According to r²SCAN, the (001) surface of CoGa2Al [Cmcm] (ending in Ga over CoAl) has an outward relaxation of surface Ga atoms relative to the slab center of -0.06 Å.

According to r2SCAN with HSE06 band edges, V(Cd) in TlCd(NO2)3 [R3, rhombohedral] (remark: further charges may be stable) has a N_unpaired (q = -1) of 1 and a N_unpaired (q = -2) of 0.00.

According to r2SCAN+rVV10, a (110) slab of thorium monoantimonide [Fm-3m, cubic] (half a layer of ThSb termination above ThSb) has a surface energy of 1.2 J/m^2.

According to r²SCAN, a (110) slab of ScRu3C [Pm-3m, cubic] (half a layer of Ru termination above ScRuC) has a vacuum work function of 4.3 eV.